Simulation summary

We ran r²SCAN on BaHI (P4/nmm) and found that its enthalpy of formation is -1.53 eV/atom. When Ba<sub>6</sub>S<sub>5</sub> (C2/m) is calculated with PBEsol, the volume is 34.5 Å³ per atom. We ran HSE06 on Mg<sub>4</sub>HgCdS<sub>2</sub>Te<sub>3</sub>Se (Cm) (1 + 1 superlattice) and found that its volume is 29.2 Å³ per atom. We ran PBEsol on HgAsP (R3m) and found that its mean density of states in a window of roughly ±0.4 eV centred on E<sub>F</sub> is 0.091 states/eV per atom. When CsSbS<sub>2</sub> (R3m) is calculated with r²SCAN, the enthalpy of formation is -0.76 eV/atom. We ran RPA@r2SCAN on HfFeIrGa (F-43m) and found that its enthalpy of formation is -0.62 eV/atom. We ran AM05 on SnVO<sub>4</sub> (Cmmm) (1 + 1 superlattice) and found that its largest local spin magnetic moment μ<sub>spin</sub> is 0.990 Bohr magnetons. We ran WC on Mg2Zn2Cd2S4TeSe (Cm) (2 + 2 superlattice) (remark: doubtful: it includes the strain energy of another functional's geometry) and found that its enthalpy of formation is -0.87 eV/atom. We ran HSE06 on MnRb<sub>2</sub>Br<sub>2</sub>Cl<sub>2</sub> (Cmm2) (2 + 2 superlattice) (remark: not the ground state) and found that its magnetic moment per atom is 0.71 μB/atom. When MnIr2Co (P4/mmm) is calculated with HSE06 (remark: doubtful: it includes the strain energy of another functional's geometry), the enthalpy of formation is -0.02 eV/atom. When Sn<sub>2</sub>Fe<sub>2</sub>NbTaLi<sub>2</sub> (Pmn2<sub>1</sub>) (2 + 2 superlattice) is calculated with PBEsol, the volume is 14.1 Å³ per atom. When SrPtSi2Ge (I4mm) is calculated with PET-OMAD-S (machine-learned potential), the B<sub>0</sub> is 93 GPa. We ran HSE06 on Ni<sub>2</sub>CoFeZr<sub>2</sub>Hf<sub>2</sub> (Amm2) (1 + 1 superlattice) and found that its mean density of states in a window of roughly ±0.4 eV centred on E<sub>F</sub> is 0.599 states/eV per atom. When HfRuSi (P-6m2) is calculated with RPA@r2SCAN, the enthalpy of formation is -0.64 eV/atom. We ran r²SCAN on RhPtV<sub>10</sub> (Pmmm) (1 + 1 superlattice) and found that its computed E<sub>g</sub> is 0.00 eV. When Mg<sub>2</sub>Ca<sub>6</sub>CN (P4/mmm) (1 + 1 superlattice) is calculated with LDA, the computed E<sub>g</sub> is 0.00 eV. We ran r2SCAN-L on Na<sub>2</sub>K<sub>2</sub>PoTe (P4mm) (1 + 1 superlattice) and found that its enthalpy of formation is -1.09 eV/atom. When SrCaMgH6 (P-3m1) (2 + 2 superlattice) is calculated with PBEsol, the enthalpy of formation is -0.48 eV/atom. When Cu3FeSe2S2 (P-42m) (2 + 2 superlattice) is calculated with r²SCAN, the magnetic moment per atom is 0.38 μB/atom. We ran LDA on CuInSeS (Pmm2) (1 + 1 superlattice) and found that its Debye temperature Θ<sub>D</sub> from the average sound velocity is 259.4 K. We ran SevenNet-l3i5 (machine-learned potential) on FeRuAlP (Pmm2) (1 + 1 superlattice) and found that its volume is 13.4 Å³ per atom. We ran PET-OMat-S (machine-learned potential) on LaZnAlGaGe (P4mm) (2 + 2 superlattice) and found that its volume is 20.4 Å³ per atom. We ran HSE06 on Zr<sub>3</sub>Hf<sub>3</sub>CN (P3) (1 + 1 superlattice) (remark: doubtful: it includes the strain energy of another functional's geometry) and found that its enthalpy of formation is -0.77 eV/atom. We ran r2SCAN+SOC on PtCuSc<sub>3</sub> (P2/m) (1 + 1 superlattice) and found that its computed E<sub>g</sub> is 0.00 eV.